1. ReMnHg2O6 (No. 225): PBEsol (remark: not the ground state; doubtful: it includes the strain energy of another functional's geometry) energy of formation -0.97 eV/atom
2. cubic GaAs: LDA (remark: doubtful: it includes the strain energy of another functional's geometry) energy of formation -0.32 eV/atom; vs experiment: formation enthalpy = -74 kJ/mol (zincblende)
3. In2NP (No. 156): PET-MAD-S 1.6 (machine-learned potential) energy of formation -0.07 eV/atom
4. In2Ga2As3P (Pm): PBE energy of formation -0.28 eV/atom